DFT results

amorphous HfO₂ with 6.7×10¹⁴ OH/cm², reaction [C8H17O3P]H* + Hf(NMe2)4 → [C8H17O3P]Hf(NMe2)3* + HNMe2 (Hf(NMe2)4 = tetrakis(dimethylamido)hafnium) at a full inhibitor layer of octylphosphonic acid (bound by OctPO3H2 + OH* → PC8H17O3* + H* + H2O; 5.0 per nm²), at a gas pressure of 10 Pa, in a 1.19 nm² simulation cell / transition-state theory on rev-vdW-DF2//r2SCAN+rVV10 (remark: not checked against measurements; from a constrained structure, not a true saddle; one patch of a glass that a learned potential made; the reference layer relaxed to a lower form; with estimated vibrations) / Arrhenius activation energy E_a with the adsorbed state as initial state, T = 250 °C: 7.69 eV / log10 of the forward rate constant from the adsorbed state (s⁻¹) at 250 °C: -66.5 / log10 γ (γ = reaction probability per collision) at 250 °C: -81.7
pristine TiN(100), reaction GaMe3 → C3H8Ga* + H* (by C-H scission, on the surface's metal atoms; GaMe3 = trimethylgallium) at a full inhibitor layer of aniline (bound by aniline → C6H6N* + ½ H2; 4.5 per nm²), at a gas pressure of 10 Pa, in a 1.78 nm² simulation cell / transition-state theory on r2SCAN+rVV10 (remark: not checked against measurements; assumes that the H is carried off; from a constrained structure, not a true saddle; other bonds change too; with estimated vibrations) / log10 of the site-normalized net reaction rate in s⁻¹ at 150 °C, with competing channels neglected: -18.3 / log10 of the site-normalized net reaction rate in s⁻¹ at 250 °C, with competing channels neglected: -15.2 / log10 of the site-normalized net reaction rate in s⁻¹ at 350 °C, with competing channels neglected: -13.1
methylated amorphous SiO2 (a model of SiOCH), with 2.8 Si-CH3 and 1.4 OH per nm², carrying the product of O-H* + Ru(EtCp)(NC4H4) → O-Ru(EtCp)* + pyrrole, reaction Ru(EtCp)* + H2 → RuH* + EtCpH, at a gas pressure of 10 Pa, in a 1.45 nm² simulation cell / transition-state theory on r2SCAN+rVV10 (remark: not checked against measurements; from a constrained structure, not a true saddle; one patch of a glass that a learned potential made; the adsorbed and transition states count from slightly different forms of the surface; the reference surface relaxed to a lower form; the slab may have a lower form; with estimated vibrations) / log10 of the site-normalized net reaction rate in s⁻¹ at 150 °C, with competing channels neglected: -29.4 / log10 of the site-normalized net reaction rate in s⁻¹ at 250 °C, with competing channels neglected: -22.2 / log10 of the site-normalized net reaction rate in s⁻¹ at 350 °C, with competing channels neglected: -17.3 / log10 of the site-normalized net reaction rate in s⁻¹ at 450 °C, with competing channels neglected: -13.8
bare W(110) surface, reaction Hf(NEtMe)4 → C12H31HfN4* + H* (by C-H scission; Hf(NEtMe)4 = tetrakis(ethylmethylamido)hafnium) at a full inhibitor layer of butanethiol (bound by BuSH → C4H9S* + ½ H2; 6.1 per nm²), less one molecule per cell,, at a gas pressure of 10 Pa, in a 1.48 nm² simulation cell / transition-state theory on r2SCAN+rVV10 (remark: not checked against measurements; a higher saddle may lie on the way; assumes that the H is carried off; the reference layer relaxed to a lower form; with estimated vibrations) / log10 of the site-normalized net reaction rate in s⁻¹ at 150 °C, with competing channels neglected: -25.1 / log10 of the site-normalized net reaction rate in s⁻¹ at 250 °C, with competing channels neglected: -21.7 / log10 of the site-normalized net reaction rate in s⁻¹ at 350 °C, with competing channels neglected: -19.4